Simulation summary

With DFT (LDA), we obtain for a (100) slab of As2 Ga1 In4 Sb3 (Imm2, no. 44) (8.9 Å film) an ionization energy of 4.74 eV.

With r2SCAN+SOC, we obtain for a neutral tellurium-site vacancy (next to 2 Ti and 1 Zr) in a sheet of Te6 Ti1 Zr2 (27-atom cell) a work function of 4.77 eV.